Calculated properties

C in place of one Ni atom 1.6 Å below the Ni/Si-terminated NiSi(010) surface, axes b < a < c, C relaxes off the site; BEEF-vdW on rescaled rev-vdW-DF2 geometries (remark: the same calculation in rev-vdW-DF2 missed its lab check on pure metals); substitutional formation energy (C from CH4(g) − 2 H2(g), Ni to ferromagnetic solid Ni): 3.36 eV; E_seg (vs. equivalent site 5.0 Å deep, negative when this site is preferred): -1.20 eV